Computed values

compound & system & method & remark & adsorption energy of the intact molecule, negative when bound [eV] \\
\hline
bare Ru(0001) slab & RuO4 adsorbed on a full inhibitor layer of trimethoxy(propyl)silane (bound by Si(nPr)(OMe)3 → SiC6H15O3* + ½ H2; 1.9 per nm²), supercell area of 1.57 nm² & r2SCAN+rVV10 & not checked against measurements & -4.01 \\
amorphous SiO$_{2}$ with 4.1 OH/nm² & bis(ethylcyclopentadienyl)ruthenium adsorbed on a full inhibitor layer of (dimethylamino)trimethylsilane (bound by SiMe3(NMe2) + H* → SiC3H9* + C2H7N; 2.8 per nm²), less one molecule per cell,, supercell area of 1.45 nm² & rev-vdW-DF2//r2SCAN+rVV10 & not checked against measurements; one patch of a glass that a learned potential made; the slab has a lower form & -0.68 \\
bare W(110) slab & (cyclopentadienyl)tris(dimethylamido)hafnium adsorbed on a full inhibitor layer of butylphosphonic acid (bound by BuPO3H2 → PC4H10O3* + ½ H2; 5.4 per nm²), supercell area of 1.48 nm² & optB88-vdW//r2SCAN+rVV10 & not checked against measurements & -0.91 \\
bare Pt(111) slab & HfCl4 adsorbed on a full inhibitor layer of (dimethylamino)trimethylsilane (bound by SiMe3(NMe2) → SiC5H14N* + ½ H2; 1.8 per nm²), supercell area of 1.67 nm² & optB88-vdW//r2SCAN+rVV10 & not checked against measurements; it binds more strongly between the inhibitors & -0.60 \\
amorphous Ta2O5 with 4.7 OH per nm² & tetrakis(dimethylamido)hafnium adsorbed on a full inhibitor layer of ethanol (bound by EtOH + OH* → C2H5O* + H2O; 4.7 per nm²), less one molecule per cell,, 1.27 nm² cell & rev-vdW-DF2//r2SCAN+rVV10 & not checked against measurements; one patch of a glass that a learned potential made; the slab has a lower form & -1.57 \\
amorphous Al$_{2}$O$_{3}$ with 7.2 OH/nm² & trimethoxy(phenyl)silane adsorbed, supercell area of 2.22 nm² & optB88-vdW//r2SCAN+rVV10 & not checked against measurements; one patch of a glass that a learned potential made; the slab has a lower form & -1.83 \\
bare TiN(100) slab & bis(tert-butylimido)bis(dimethylamido)molybdenum adsorbed on a full inhibitor layer of aniline (bound by aniline → C6H6N* + ½ H2; 4.5 per nm²), less one molecule per cell,, supercell area of 1.78 nm² & optB88-vdW//r2SCAN+rVV10 & not checked against measurements & -1.02 \\
bare Cu(111) slab & methoxo(methyl)bis(methylcyclopentadienyl)hafnium adsorbed on a full inhibitor layer of acetic acid (bound by AcOH → C2H3O2* + ½ H2; 6.7 per nm²), supercell area of 1.48 nm² & rev-vdW-DF2//r2SCAN+rVV10 & not checked against measurements & -0.52 \\
Si(100)-(2×1), with one H on each dimer atom & dicarbonyl(methylcyclopentadienyl)(nitrosyl)molybdenum adsorbed, 1.18 nm² cell & rev-vdW-DF2//r2SCAN+rVV10 & not checked against measurements & -0.53 \\
amorphous HfO$_{2}$ with 6.7 OH/nm² & dichlorobis(cyclopentadienyl)hafnium adsorbed on a full inhibitor layer of acetylacetone (enol) (bound by Hacac + OH* → C5H7O2* + H2O; 3.3 per nm²), supercell area of 1.19 nm² & r2SCAN+rVV10 & not checked against measurements; one patch of a glass that a learned potential made & -0.68 \\
Cu$_{2}$O(100) with bridging OH at an areal density of 5.6/nm², standing in for copper's native oxide & trimethoxy(propyl)silane adsorbed, supercell area of 1.43 nm² & HSE06-D3(BJ)//r2SCAN+rVV10 & not checked against measurements & -1.20 \\
non-crystalline Si$_{3}$N$_{4}$ with 4.3 surface NH$_{2}$ and 4.3 surface NH per square nanometer & tris(acetylacetonato)ruthenium adsorbed on a full inhibitor layer of acetic acid (bound by AcOH + NH2* → C2H3O2* + NH3; 4.3 per nm²), supercell area of 1.16 nm² & HSE06-D3(BJ)//r2SCAN+rVV10 & not checked against measurements; crowded by its periodic images; one patch of a glass that a learned potential made; the slab has a lower form & -1.04 \\
bare Mo(110) slab & pentakis(dimethylamido)tantalum adsorbed, supercell area of 1.12 nm² & r2SCAN+rVV10 & the adsorbed molecule has a nearly broken bond & -2.59 \\
clean C54-TiSi$_{2}$(001) surface & HfCl4 adsorbed on a full inhibitor layer of ethanol (bound by EtOH → C2H5O* + H*; 5.1 per nm²), supercell area of 1.57 nm² & rev-vdW-DF2//r2SCAN+rVV10 & not checked against measurements; the slab has a lower form & -0.31 \\
native oxide of tungsten, modeled as amorphous WO$_{3}$ with 4.1 OH per nm² & tetrakis(dimethylamido)hafnium adsorbed on a full inhibitor layer of trimethoxy(propyl)silane (bound by Si(nPr)(OMe)3 + H* → SiC5H13O2* + CH4O; 2.0 per nm²), supercell area of 1.46 nm² & r2SCAN+rVV10 & not checked against measurements; its electronic state is in doubt; may be too low, as electrons probably enter the slab's coarsely sampled conduction band; one patch of a glass that a learned potential made; the adsorbed precursor has a lower state, perhaps behind a barrier & -0.65 \\